Simulation summary

formula & symmetry & method & atomic volume [Å^3/atom] \\
\hline
GaFe$_2$Ti$_5$C$_5$ & P4/mmm, no. 123 & GGA-PBEsol & 10.5 \\